{"formula": "Si(100)(2×1) with H–Si–Si–H dimers after taking up 3.4 × 10¹⁴ HF/cm²", "case": "recoil ejection of F from the surface, kick along the outward normal to the F atom, which has 1 F-Si bond to the surface and is outermost, 1.18 nm² cell at 0 K, one trajectory after a recoil of 5.929 eV, the departing fragment being the kicked atoms with any ligands that hung on them, less any that have broken away", "xc": "r2SCAN molecular dynamics", "remark": "may be off, as the trajectory didn't conserve energy well", "kinetic energy of the departing fragment along the normal (at 7.23 fs) [eV]": 4.52, "kinetic energy of the departing fragment along the normal (at 15.85 fs) [eV]": 2.44, "kinetic energy of the departing fragment along the normal (at 29.35 fs) [eV]": 0.49, "kinetic energy of the departing fragment along the normal (at 113.35 fs) [eV]": 0.57}